formula, system, theory, remark, "highest energy on the proposed pathway, relative to the vapor-phase reactant [eV]"
dissociation of adsorbed PF3 into PF2* and F* on Al-terminated Ni2Al3(10-11), -, optB88-vdW//rev-vdW-DF2, "the same calculation in rev-vdW-DF2 missed its lab check; no saddle, as the path falls straight to the products; further bonds break past the saddle; the top lies below the separated reactants or products", -1.91
the reaction AlH(CH3)2* → AlH(CH3)* + CH3* on Al/Co-terminated CoAl(110) precovered with 17.6 Co per nm², 0.91 nm² cell, RPBE//rev-vdW-DF2, "may include the slab's own magnetism; a lower path, on which other bonds change too, may exist; no saddle, as the path falls straight to the products; a reactant or product has no intact minimum; further bonds break past the saddle", -0.03
reaction Al(EtCp)(CH3)2* → Al(CH3)2* + (EtCp)* on Al-terminated NiAl(100), -, RPBE//rev-vdW-DF2, "no saddle, as the path falls straight to the products; the top lies below the separated reactants or products", -1.04
SiH3Cl(ads) → SiH3(ads) + Cl(ads) on Si-terminated CoSi2(111) at an EtCp precoverage of 3.4 nm⁻², in-plane cell area 1.49 nm², RPBE//rev-vdW-DF2, "the layer has a lower arrangement that the search missed; no saddle, and the path may rise further", 2.96
SiBrI3* ⟶ SiBrI2* + I* on the Si-terminated ZrSi2(021) surface (c < a < b), -, RPBE//rev-vdW-DF2, "no saddle, as the path falls straight to the products; the top lies below the separated reactants or products", 0.23
NbBr5* scission to NbBr4* + Br* on Si-terminated NbSi2 (10-12) precovered by 6.5 Br nm⁻², in-plane cell area 1.53 nm², rev-vdW-DF2, "this method missed its lab check on clean surfaces' barriers; the surface itself rearranges; the barrier may be far too high, as the top wasn't joined to the reactant; any barrier to entering the layer is left out; no saddle, as the path falls straight to the products", -0.06